Calculated properties

Ag4Co3Cu (space group P2/m, #10) | DFT (PBEsol) | a-axis length: 4.734 Å | lattice parameter b: 2.649 Å | c lattice constant: 8.818 Å | crystallographic density Dx: 10.11 g cm⁻³ | average nearest-neighbour interatomic distance: 2.573 Å | lattice angle β of the conventional cell: 93.58 deg
TiCo4Cu (space group F-43m) | MACE-MPA-0 (machine-learned potential) | E_form: -0.1 eV atom⁻¹